Crystal & Symmetry & Case & Functional & Remark & Result \\
\hline
monoclinic HfZrO$_{4}$ & Pc & Ga incorporated on the Hf sublattice, spin-polarized, total moment 2 μB at charge state +1 and 1 μB at charge state 0, not the lowest-energy structure but a metastable one at charge state +1 & r2SCAN & the same atoms are lower as another defect; one charge would lose its carrier to a band & mass-weighted structural difference ΔQ = (Σ m$_{i}$ ΔR_i²)^½ between charge states +1 and 0 2.04 amu^½ Å; largest shift in atomic position between the relaxed +1 and 0 charge states 0.09 Å \\
Mn solute in the Σ19 (331)/[1$\bar{1}$0] symmetrical tilt grain boundary of fcc Cu & - & one segregated atom for every 1.11 nm² of boundary & r2SCAN & this method missed its lab check & E$_{seg}$ at the most favorable segregation site, relative to a substitutional site in bulk Cu (negative if bound) -0.22 eV \\
elementary step *SiClN(CH$_{3}$)$_{2}$ → *SiN(CH$_{3}$)$_{2}$ + *Cl on tetragonal-phase MoSi$_{2}$(110) with mixed Mo/Si termination & - & - & rev-vdW-DF2 & - & breaking Si-Cl bond distance at the TS 2.58 Å; magnitude of the imaginary frequency at the transition state in the rigid-slab approximation 37 1/cm; q$_{ads}$(TS), net Bader charge -0.35 e; change in forward activation energy on including zero-point energy -0.05 eV \\
amorphous InGaZnO4 of low density (5.24 g/cm³) & - & O atom (of a hydroxyl; neighbours Ga at 1.96 Å (which has 5 O), Zn at 1.98 Å (4 O); H at 0.968 Å; 0.97 Å from the defect) at interstitial H (charge -1; as a hydroxyl; nearest metals Ga at 2.4 Å, Zn at 2.5 Å, Ga at 3.1 Å, Ga at 3.6 Å and Zn at 3.6 Å) & r2SCAN & such values missed their lab check; a learned potential made the glass; it may ionize in a larger cell; metals trap two of the electrons, and in HSE06 such forms are almost never as stable as charge +1; includes a lasting rearrangement of the glass; the sign means little, as η is near 1 & C_Q (e²qQ/h) of ¹⁷O -6.40 MHz; asymmetry parameter of the nuclear quadrupole interaction 0.97 \\